Simulation summary

Crystal & Space group & Case & Theory & Remark & Result \\
\hline
HZO & Pc & Hf-site Sc next to O-site N (Sc$_{\mathrm{Hf}}$–N$_{\mathrm{O}}$), polar orthorhombic phase, Hf and Zr in alternate (001) planes, charge +2, at a 3-fold site of O, C1 symmetry, local vibrational mode: the only one & PBEsol at r²SCAN's lattice & its lab check passed, but had no case like this & harmonic wavenumber ν̃ 934 cm^-1 \\
thermal ALD of ZrSi2 on Si-terminated ZrSi2(021) (axes c < a < b) from ZrCp2Cl2, then SiH2Cl2 & - & doses: 10 Pa for 2 s then 100 Pa for 10 s, with 5 s purges & a mean-field microkinetic model on optB88-vdW//rev-vdW-DF2 (worse than guessing on published processes) & this model missed its lab check; the model has no sink for the precursor's carbon, so any that stays limits growth; some by-products' volatility is assumed; no growth of ZrSi2, with solid SiC favoured; that may be false, as this functional puts deposition too far uphill & net growth per cycle (GPC) of Si at 100 °C 0.00 atoms/nm²; net growth per cycle (GPC) of Zr at 100 °C 0.00 atoms/nm²; net growth per cycle (GPC) of Si at 300 °C 0.00 atoms/nm²; net growth per cycle (GPC) of Zr at 300 °C 0.00 atoms/nm²; net growth per cycle (GPC) of Si at 400 °C 0.00 atoms/nm²; net growth per cycle (GPC) of Zr at 400 °C 0.00 atoms/nm² \\